Calculated properties

reaction Ru(CO)4* → Ru(CO)3* + CO* on Al-terminated RuAl(100) precovered with 3.7 C2H5 per nm², 1.07 nm² cell | harmonic transition-state theory on RPBE//rev-vdW-DF2 (remark: the layer rearranges into a higher form than its reference, and a lower one may exist; may be too fast, as any rise to the separated fragments isn't counted) | log10 of the reactive sticking coefficient at 300 °C, neglecting site blocking by the layer -7.3